Calculated properties

Within r2SCAN+rVV10, KPdRbTe₂ [Imm2] is found to have a cell volume per atom of 36 Å³ per atom.

Ca₃I₈Na₂ [R3̄m] was studied in DFT-r2SCAN, where its cell volume per atom equals 42 Å³ per atom.

Within DFT-r2SCAN, Br₃LiSr [Cmcm] is found to have a cell volume per atom of 27 Å³ per atom.

Within DFT-r2SCAN, AlLiS₂ [Pmc2₁] is found to have a cell volume per atom of 20 Å³ per atom.

CsHBr2 [Cmce] was studied in r2SCAN+rVV10, where its cell volume per atom equals 36 Å³ per atom.

Cd₂MgO₆Te [R3] was studied in DFT-HSE06, where its cell volume per atom equals 12 Å³ per atom.

PtRu₂Ta₃ [Pmma] was studied in DFT-r2SCAN, where its cell volume per atom equals 16 Å³ per atom.

BaHgPb [P6₃/mmc] was studied in r2SCAN+rVV10, where its cell volume per atom equals 34 Å³ per atom.